{"compound": "RhPtCuAl", "space_group": "Pmmm", "method": "HSE06", "energy of formation [eV/atom]": -0.77}
{"compound": "LiPbSb", "space_group": "No. 216", "method": "HSE06", "energy of formation [eV/atom]": -0.22}
{"compound": "HfTi4Mn", "space_group": "No. 12", "method": "MACE-MPA-0 (machine-learned potential)", "energy of formation [eV/atom]": -0.10}
{"compound": "RbPtF6", "space_group": "R-3m", "method": "r2SCAN+D3(BJ)+SOC", "energy of formation [eV/atom]": -1.97}
{"compound": "β1-PdZn", "method": "HSE06", "remark": "doubtful: it includes the strain energy of another functional's geometry", "energy of formation [eV/atom]": -0.71}
{"compound": "In3PAsSb", "space_group": "No. 156", "method": "HSE06", "remark": "doubtful: it includes the strain energy of another functional's geometry", "energy of formation [eV/atom]": -0.26}
{"compound": "SrAuSn2Si", "space_group": "No. 107", "method": "r2SCAN", "energy of formation [eV/atom]": -0.41}
{"compound": "ordered WZr0.5Ti0.5N2", "space_group": "No. 156", "method": "HSE06", "remark": "doubtful: it includes the strain energy of another functional's geometry", "energy of formation [eV/atom]": -0.81}
{"compound": "IrGaGe", "space_group": "No. 216", "method": "SCAN", "energy of formation [eV/atom]": -0.42}
{"compound": "ZrAgCu", "space_group": "P-6m2", "method": "LDA", "energy of formation [eV/atom]": -0.11}
{"compound": "Pb4CdSe5", "space_group": "No. 87", "method": "PBEsol", "energy of formation [eV/atom]": -0.52}
{"compound": "IrCu2Al", "space_group": "No. 216", "method": "r2SCAN+rVV10", "energy of formation [eV/atom]": -0.32}
{"compound": "LiRuGa2", "space_group": "No. 225", "method": "r2SCAN", "energy of formation [eV/atom]": -0.36}
{"compound": "Zn2Sn2AsBiSb2", "space_group": "No. 5", "method": "SevenNet-l3i5 (machine-learned potential)", "energy of formation [eV/atom]": -0.06}
{"compound": "ZrMoSe4", "space_group": "P-6m2", "method": "BEEF-vdW", "energy of formation [eV/atom]": -0.84}
{"compound": "MgZr2N", "space_group": "No. 160", "method": "r2SCAN", "energy of formation [eV/atom]": -0.97}